Calculated properties

Task: estimate the r²SCAN+rVV10 result for HgCdZn2Te4 in I-4.
Answer: heat of formation -0.4 eV/atom

Q: What does DFT-r2SCAN give for β-Sr₂SiO₄?
A: The heat of formation is -3.3 eV/atom.
When it is measured, the formation enthalpy is -2329 kJ/mol, or -3.448 eV/atom (monoclinic).

Task: estimate the DFT-r2SCAN result for Pd6SnSi2 in P-6.
Answer: heat of formation -0.6 eV/atom

Task: estimate the DFT-r2SCAN result for Sc₈C₂N₃ in C2/m.
Answer: heat of formation -1.3 eV/atom

Q: What does r²SCANh give for TiSi₂O₆ in C2/c?
A: The heat of formation is -3.1 eV/atom.

Task: estimate the DFT-r2SCAN result for Heusler Co₂TaAl.
Answer: heat of formation -0.5 eV/atom

Task: estimate the DFT-r2SCAN result for Co7Al in Fm-3m.
Answer: heat of formation -0.1 eV/atom

Q: What does DFT-r2SCAN give for LiMg₃Ga₃Te₈ in Pc?
A: The heat of formation is -0.7 eV/atom.